| crystal | space group | functional | bulk modulus K [GPa] |
|---|---|---|---|
| PdW$_3$ | Pm-3n, #223 | DFT (r2SCAN) | 297 |